First-principles data

r2SCAN meta-GGA run on La2CuAu4Al3 in P-4m2 finished: nearest neighbours (Au–Al) = 2.52 Å, nearest neighbours (Cu–Au) = 2.59 Å, nearest neighbours (La–Cu) = 3.34 Å